Computed values

According to r2SCAN+SOC, the (11-20) surface of Y2PTe (P63/mmc) (6.1 Å film) (remark: doubtful: it includes the strain energy of another functional's geometry) has a γ_surf of 1.21 J m⁻². According to PET-OMat-S (machine-learned potential), SnPb3Se3Te (110) (#99) (15.7 Å thick layer) has a γ_surf of 0.16 J m⁻². At the r2SCAN+rVV10 level, NiSbTe (110) (#198) (8.9 Å thick layer) shows a γ_surf of 0.87 J m⁻². According to DFT (PBEsol), the (111) surface of Hf2Co6B (Fm-3m) (8.6 Å film) has a γ_surf of 2.83 J m⁻².